Simulation summary

Bi3 C3 Sc4 Y2 in #15
functional: r²SCAN
N(EF): 0.31 per eV per atom

La5Cu2Au3Al15 in I4mm
functional: r²SCAN
N(EF): 0.25 per eV per atom

Si6 Y4 Zn5 in #36
functional: r²SCAN
N(EF): 0.085 per eV per atom

URhGe (uranium rhodium germanium) in #62
functional: r²SCAN
N(EF): 0.73 per eV per atom

Ir9 Ta2 Ti1 in #123
functional: r²SCAN
N(EF): 0.41 per eV per atom

Y2Ag3Zn in Pmm2
functional: r²SCAN
N(EF): 0.66 per eV per atom

TiTa5Mn4 in P4/mmm
functional: r²SCAN
N(EF): 0.40 per eV per atom

MgAu2Sn in Pm
functional: r²SCAN
N(EF): 0.34 per eV per atom

Cl8 Cs1 H2 Te1 in #2
functional: r2SCAN+rVV10
N(EF): 0.70 per eV per atom

Sr2Rh3PtAs4 in P-4m2
functional: r²SCAN
N(EF): 0.57 per eV per atom

Sc2ZrCu4Si4 in Immm
functional: r²SCAN
N(EF): 0.29 per eV per atom

Ga3 In12 Sn1 in #47
functional: r²SCAN
N(EF): 0.44 per eV per atom

Bi3 Sn1 Te4 Y8 in #166
functional: r2SCAN+rVV10
N(EF): 0.36 per eV per atom

hexagonal perovskite barium vanadium sulfide
functional: r²SCAN
N(EF): 0.43 per eV per atom

Ba3 In2 O9 Pa1 in #164
functional: r²SCAN
N(EF): 0.33 per eV per atom

Mg4 Pd3 Zn1 in #123
functional: r²SCAN
N(EF): 0.31 per eV per atom

Co3 Er1 Ga2 in #191
functional: r²SCAN
N(EF): 0.54 per eV per atom

Mg3 Pt2 Sr1 in #12
functional: r²SCAN
N(EF): 0.38 per eV per atom

Bi1 Mg3 in #221
functional: r²SCAN
N(EF): 0.37 per eV per atom

Li4 Np3 Se8 V1 in #166
functional: r²SCAN
N(EF): 0.20 per eV per atom

ordered Ba₀.₅Ca₀.₅Sn₃ in #187
functional: r²SCAN
N(EF): 0.38 per eV per atom

ordered Mg₀.₅Zn₀.₅Pd₃ in #123
functional: r²SCAN
N(EF): 1.00 per eV per atom

Co2 La5 Te1 in #140
functional: r²SCAN
N(EF): 0.82 per eV per atom

Ta3SbS8 in P63mc
functional: r²SCAN
N(EF): 0.31 per eV per atom

K2 O6 Ta1 W1 in #225
functional: r2SCAN+U
N(EF): 0.13 per eV per atom

Al1 Co1 Y1 in #189
functional: r²SCAN
N(EF): 0.62 per eV per atom

Co6 V1 Zn5 in #65
functional: r²SCAN
N(EF): 0.47 per eV per atom

Ti10Ge6C in P-31m
functional: r²SCAN
N(EF): 0.51 per eV per atom

La4 Sr1 Zn5 in #123
functional: r²SCAN
N(EF): 0.78 per eV per atom

Mg5Rh2 in P63/mmc
functional: r²SCAN
N(EF): 0.34 per eV per atom

Na4 Pb1 in #87
functional: r²SCAN
N(EF): 0.22 per eV per atom

CaLaAgAu in F-43m
functional: r²SCAN
N(EF): 0.73 per eV per atom